Computed values

Pd$_4$Cd$_4$Ag (space group Imm2) by r2SCAN → formation energy -0.3 eV/atom
Pd$_4$CuSn (space group C2/m) by PET-MAD-S 1.6 (machine-learned potential) → formation energy -0.3 eV/atom
AgCu$_2$ (space group P3$_1$12) by AM05 (remark: doubtful: it includes the strain energy of another functional's geometry) → formation energy 0.1 eV/atom
Zr$_4$GaC (space group P4/mcc) by HSE06 (remark: doubtful: it includes the strain energy of another functional's geometry) → formation energy -0.4 eV/atom
KAlSe$_2$ (space group C2/c) by PBEsol+D3(BJ) → formation energy -1.2 eV/atom
Au$_5$Ag (space group P$\bar{6}$2m) by r2SCAN → formation energy 0.0 eV/atom
Sr6Si2SO (space group C2/m) by r2SCAN → formation energy -1.3 eV/atom
BaMgZnGa$_2$ (space group I$\bar{4}$m2) by LDA (remark: doubtful: it includes the strain energy of another functional's geometry) → formation energy -0.3 eV/atom